DFT-r2SCAN run on amorphous In-Ga-Zn oxide (In:Ga:Zn = 2:1:3), 12 O atoms (those within 4 Å of the defect) at an O vacancy holding one H (charge +1; as H on metal; the missing O was bonded to 1 In, 1 Ga and 2 Zn; nearest metals Ga at 1.8 Å, Zn at 2.0 Å, Zn at 2.4 Å, In at 2.6 Å and Zn at 3.5 Å) (remark: not checked against measurements; a learned potential made the glass; without the cell's charged background, about 0.2 eV higher per unit of positive charge) finished: average O 1s XPS binding-energy shift (initial-state approximation, referenced to the same atoms without the defect) = 0.14 eV